Simulation summary

(100) TaMo₃ surface [C2/m], slab thickness = 4.7 Å by PBEsol → density of states N(E) averaged over approximately EF ± 0.2 eV 1.259 states/eV per atom
(110) Ba₂FeBiO₆ surface [Fm3̄m], slab thickness = 11.7 Å by r2SCAN (remark: not the ground state) → density of states N(E) averaged over approximately EF ± 0.2 eV 0.044 states/eV per atom, largest single-site spin moment (m_max) 2.871 Bohr magnetons
(101̄0) Au₃Bi₅Sb surface [P31m], slab thickness = 11.7 Å by HSE06 → density of states N(E) averaged over approximately EF ± 0.2 eV 0.411 states/eV per atom
NbSn2 [I4/mcm], (101) surface, 4.3 Å film by PBEsol → density of states N(E) averaged over approximately EF ± 0.2 eV 0.654 states/eV per atom
(110) D03 Ta₃W surface, slab thickness = 4.6 Å by PBEsol → density of states N(E) averaged over approximately EF ± 0.2 eV 1.351 states/eV per atom
AuIn₂Sn₂Sb [R3̄m] by HSE06 → density of states N(E) averaged over approximately EF ± 0.2 eV 0.356 states/eV per atom
(001) RuAl₁₂ surface [Im3̄], slab thickness = 3.7 Å by PBEsol (remark: doubtful) → density of states N(E) averaged over approximately EF ± 0.2 eV 0.478 states/eV per atom
Pd2NiAu [R-3m], (10-10) surface, 7.9 Å film by HSE06 (remark: doubtful: the cells may be in different spin or electronic states, so their differences needn't come from the stated change) → density of states N(E) averaged over approximately EF ± 0.2 eV 0.319 states/eV per atom, spin polarization near the Fermi level -29.86 %, largest single-site spin moment (m_max) 1.456 Bohr magnetons
BaAg₂BiAs [P4/nmm] by HSE06 (remark: doubtful) → density of states N(E) averaged over approximately EF ± 0.2 eV 0.256 states/eV per atom
NbAsSe₅ [P2₁/m], atomically thin sheet, number of layers: 2 by HSE06+D3(BJ) (remark: doubtful) → density of states N(E) averaged over approximately EF ± 0.2 eV 0.275 states/eV per atom
(101) Ta₃WRu₂ surface [P4/mmm], slab thickness = 9.0 Å by r2SCAN → density of states N(E) averaged over approximately EF ± 0.2 eV 0.766 states/eV per atom
AuAg4, (10-11) film, about 10 Å thick ({733} on the underlying cubic axes), with In for the outermost Ag by WC → density of states N(E) averaged over approximately EF ± 0.2 eV 0.321 states/eV per atom
Zr3Ga7 [C2/m] by PBEsol → density of states N(E) averaged over approximately EF ± 0.2 eV 0.372 states/eV per atom
(110) Y₄Sc₃ surface [I4/mmm], slab thickness = 12.1 Å by r2SCAN → density of states N(E) averaged over approximately EF ± 0.2 eV 1.984 states/eV per atom
(101̄0) Ti₂Cu₃Si surface [P6₃/mmc], slab thickness = 8.4 Å by r2SCAN → density of states N(E) averaged over approximately EF ± 0.2 eV 0.499 states/eV per atom, spin polarization near the Fermi level 16.58 %, largest single-site spin moment (m_max) 1.171 Bohr magnetons
(010) AgCu₂AuSn₂ surface [Cmcm], slab thickness = 18.9 Å by r2SCAN → density of states N(E) averaged over approximately EF ± 0.2 eV 0.316 states/eV per atom
SrPd₄Bi₂, thin (001)-oriented layer, thickness t ≈ 11 Å (ordered-cell indices), Sn substitution at the outermost Bi sites by PBEsol → density of states N(E) averaged over approximately EF ± 0.2 eV 0.568 states/eV per atom
Y₄ZnAl, thin (101)-oriented layer, thickness ~10 Å, Sc replacing the outermost Y atoms by PBEsol → density of states N(E) averaged over approximately EF ± 0.2 eV 1.302 states/eV per atom
Mg2Co3Ga [P63/mmc], (10-10) surface, 8.4 Å film by HSE06 → density of states N(E) averaged over approximately EF ± 0.2 eV 0.315 states/eV per atom, spin polarization near the Fermi level 9.05 %, largest single-site spin moment (m_max) 1.960 Bohr magnetons
Ni2Al5, (001) film, about 10 Å thick, with In for the outermost Al by HISS (remark: doubtful) → density of states N(E) averaged over approximately EF ± 0.2 eV 0.265 states/eV per atom
CrZn₄ [I4/m] by HSE12s → density of states N(E) averaged over approximately EF ± 0.2 eV 0.242 states/eV per atom, spin polarization near the Fermi level -17.80 %, largest single-site spin moment (m_max) 4.071 Bohr magnetons
(101̄0) Zr₄CN₃ surface [P3̄m1], slab thickness = 13.8 Å by r²SCAN+D3(BJ)-ATM → density of states N(E) averaged over approximately EF ± 0.2 eV 0.297 states/eV per atom
VRh8, (100) film, about 8 Å thick ({110} on the underlying cubic axes), with Ni for the outermost Rh by r2SCAN (remark: doubtful) → density of states N(E) averaged over approximately EF ± 0.2 eV 1.021 states/eV per atom, spin polarization near the Fermi level -27.37 %, largest single-site spin moment (m_max) 1.098 Bohr magnetons
(110) Ti₃FeIr₂ surface [P4/mmm], slab thickness = 6.2 Å by PBEsol → density of states N(E) averaged over approximately EF ± 0.2 eV 0.778 states/eV per atom, spin polarization near the Fermi level -7.29 %, largest single-site spin moment (m_max) 1.514 Bohr magnetons
(111) L12 NbRh₃ surface, slab thickness = 11.1 Å by PBEsol → density of states N(E) averaged over approximately EF ± 0.2 eV 0.873 states/eV per atom
AgSn₄Sb₅ [I4/mmm] by r2SCAN → density of states N(E) averaged over approximately EF ± 0.2 eV 0.491 states/eV per atom
(010) Ta₂W₂C₃Si surface [C2/m], slab thickness = 6.1 Å by TM → density of states N(E) averaged over approximately EF ± 0.2 eV 0.482 states/eV per atom
(010) Hf₃Se₄ surface [C2/m], slab thickness = 8.9 Å by HISS → density of states N(E) averaged over approximately EF ± 0.2 eV 0.384 states/eV per atom
Ca₅Zn₄Ge [P4/mmm] by HSE06 → density of states N(E) averaged over approximately EF ± 0.2 eV 0.519 states/eV per atom
(112̄0) RuIrPd surface [P3m1], slab thickness = 4.1 Å by r2SCAN → density of states N(E) averaged over approximately EF ± 0.2 eV 1.375 states/eV per atom
(110) CaPtAl₄ surface [Cmcm], slab thickness = 4.0 Å by HSE06 (remark: doubtful) → density of states N(E) averaged over approximately EF ± 0.2 eV 0.399 states/eV per atom
Ta₂CN [P6̄m2] by r²SCAN+SOC → density of states N(E) averaged over approximately EF ± 0.2 eV 0.514 states/eV per atom